{"compound": "H2CrO2", "space_group": "Cmc21", "system": "sheet, 1 layer", "method": "r2SCAN", "remark": "not the ground state", "electron effective mass m* [m₀]": 0.68}
{"compound": "GaAl5As6", "space_group": "Pmm2", "method": "LDA", "calculated energy band gap [eV]": 1.47}
{"compound": "TiVGe2Si2", "space_group": "C2", "system": "(100) face, 4.2 Å film", "method": "r2SCAN", "vacuum work function [eV]": 4.40}
{"compound": "TaW", "space_group": "Pm", "method": "revPBE", "near-Fermi-level density of states (DOS, window half-width ≈ 0.4 eV) [states/eV per atom]": 0.705}
{"compound": "Al8As3PSb4", "space_group": "I-4m2", "method": "PBEsol", "ΔE_f [eV/atom]": -0.25}
{"compound": "Pb8Se5S3", "system": "sheet", "method": "PBE", "mean NN distance [Å]": 2.738, "height difference Δz between the highest and lowest atoms [Å]": 1.602, "a-axis length [Å]": 13.92, "b lattice parameter [Å]": 16.09, "average distance d_avg from Se to the 3 nearest atoms [Å]": 2.812, "average distance d_avg from S to the 3 nearest atoms [Å]": 2.699}
{"compound": "GeSi5N8", "space_group": "Pm", "method": "HSE06", "calculated widest DOS gap near the Fermi level E_F [eV]": 5.418, "calculated E_LUMO − E_HOMO [eV]": 5.418}
{"compound": "WMoS2Se2", "space_group": "P3m1", "system": "P substituting for S (next to 3 Mo), under -1.5% of biaxial strain in the (0001) plane, 1 in 8", "method": "PBE+D3(BJ)", "a-axis length [Å]": 3.165, "lattice parameter c [Å]": 12.28, "doped-site bond distance d_avg, averaged over the 3 nearest neighbours [Å]": 2.394, "lattice volume change on a per-atom basis [%]": -1.543}
{"compound": "Sn2GeSe6", "space_group": "C2/m", "method": "PBE+D3", "remark": "doubtful: it includes the strain energy of another functional's geometry", "ΔE_f [eV/atom]": -0.24}
{"compound": "Te2GeO6", "space_group": "P2_1/c", "system": "substitutional F impurity at the O site (FO) (site 1 of 3), 8.33% F", "method": "PBEsol", "a-axis length [Å]": 5.243, "b lattice parameter [Å]": 7.314, "doped-site bond distance d_avg, averaged over the 2 nearest neighbours [Å]": 2.222}
{"compound": "InGaNAs", "space_group": "P3m1", "method": "PBE", "ΔE_f [eV/atom]": 0.22}
{"compound": "B2 WMo", "system": "(110) face, 13.3 Å film", "method": "LDA", "near-Fermi-level density of states (DOS, window half-width ≈ 0.2 eV) [states/eV per atom]": 0.628}
{"compound": "WGeSi", "space_group": "I4mm", "system": "substitutional In impurity at the Ge site (InGe), 1 in 9", "method": "PBEsol", "energy of substitution [eV]": 1.39}
{"compound": "InGaSb2", "space_group": "P3m1", "system": "(11-20) face, 8.9 Å film", "method": "SevenNet-0 (machine-learned potential)", "γ_surf [J/m^2]": 0.29}
{"compound": "Ga2AlAs3", "space_group": "Cm", "system": "neutral vacancy on the Al sublattice (VAl), 30-atom cell", "method": "PBE", "M_tot per cell [μ_B]": 1.02, "largest on-site spin moment [μ_B]": 0.103}
{"compound": "Mo3Ag", "space_group": "P2/m", "system": "neutral N interstitial (N_{i}), 24-atom cell, Mo-rich", "method": "PBEsol", "formation enthalpy [eV]": -0.82}